First-principles data

## β-Si3N4(0001) with 6.0 OH and 6.0 NH per nm², Zr atom (in C8H25N4Zr; bonded to 4 N, and to O of the surface) of reacted Zr(NMe2)4 (turned into C8H25N4Zr (with H from the slab, on O)), coverage 0.67 per nm²
PBEsol ΔSCF on r²SCAN+rVV10 geometries results
remark: not checked against measurements; the surface is metastable, as it has a lower form; other products may be lower; less sure for a transition metal in a compound
Zr 3d5/2 chemical shift relative to Zr bonded to 4 N in gaseous Zr(N(CH3)2)4: 1.06 eV

## hydroxyl-covered hexagonal La<sub>2</sub>O<sub>3</sub>(0001) bearing 10.0 OH groups per square nanometer, Zr atom (in Cl3Zr; bonded to 3 Cl, and to 3 O of the surface) of the adsorbed product of the step O-H* + ZrCl4 → O-ZrCl3* + HCl, 0.83 nm⁻² coverage
PBEsol ΔSCF on r²SCAN+rVV10 geometries results
remark: not checked against measurements; one of several forms of this termination; the surface is metastable, as it has a lower form; the product may have lower forms; a little less sure, as it converged slowly; less sure for a transition metal in a compound
XPS chemical shift of Zr 3d5/2 vs. Zr bonded to 4 Cl in ZrCl<sub>4</sub>(g): -3.87 eV

## dried amorphous SiO2, with strained, exposed Si and 1.4 free OH per nm², Zr atom (bonded to 4 N, and to O of the surface) of intact adsorbed Zr(NEtMe)4, coverage 0.69 per nm²
HSE06 ΔSCF on r²SCAN+rVV10 geometries results
remark: not checked against measurements; one small patch, and a learned potential made the glass; the surface is metastable, as it has a lower form; at best metastable, as a reacted form is lower; less sure for a transition metal in a compound
core-level Zr 3d5/2 binding-energy shift (relative to Zr bonded to 4 N in gaseous Zr(NEtMe)4): 1.03 eV

## hydroxylated monoclinic ZrO<sub>2</sub> (001) facet with 7.5 μ-OH groups per nm², Zr atom (in C9H24N3Zr; bonded to 3 N, and to 3 O of the surface) of the adsorbed product of the step O-H* + Zr(NEtMe)4 → O-Zr(NEtMe)3* + HNEtMe, 0.93 nm⁻² coverage
PBEsol ΔSCF on r²SCAN+rVV10 geometries results
remark: not checked against measurements; the product may have lower forms; less sure for a transition metal in a compound
core-level Zr 3d5/2 binding-energy shift (relative to Zr bonded to 4 N in gaseous Zr(NEtMe)4): 0.47 eV

## bare GaAs(110), Zr atom (bonded to 4 Cl, and to 2 As and Ga of the surface) of intact adsorbed ZrCl4, coverage 0.74 per nm²
HSE06 ΔSCF on r²SCAN+rVV10 geometries results
remark: not checked against measurements; less sure, as electrons probably drifted into a level that the hole pulls down; less sure for a transition metal in a compound
XPS chemical shift of Zr 3d5/2 vs. Zr bonded to 4 Cl in ZrCl<sub>4</sub>(g): -2.28 eV

## bare w-ZnO(10-10), Zr atom (in C6H18N3Zr; bonded to 3 N, and to 2 O of the surface) of the adsorbed product of the step Zr(NMe2)4 → Zr(NMe2)3* + NMe2*, 0.75 nm⁻² coverage
HSE06 ΔSCF on r²SCAN+rVV10 geometries results
remark: not checked against measurements; the product may have lower forms; less sure for a transition metal in a compound
Zr 3d5/2 chemical shift relative to Zr bonded to 4 N in gaseous Zr(N(CH3)2)4: 1.41 eV

## hydroxylated monoclinic HfO2(-111), with 2.3 terminal OH and 2.3 bridging OH per nm², Zr atom (in C7H12NOZr; bonded to O, N and 5 C, and to 2 O of the surface) of the adsorbed product of the step O-Zr(C5H5)(NMe2)2* + H2O → O-Zr(C5H5)(NMe2)(OH)* + HNMe2 (earlier: ZrCp(NMe2)3 binds at O-H and loses NMe2 as HNMe2), coverage 0.76 per nm²
PBEsol ΔSCF on r²SCAN+rVV10 geometries results
remark: not checked against measurements; the product may have lower forms; less sure for a transition metal in a compound
zirconium 3d5/2 core-level binding-energy shift relative to gas-phase CpZr(NMe2)3 Zr bonded to 3 N and 5 C: 0.87 eV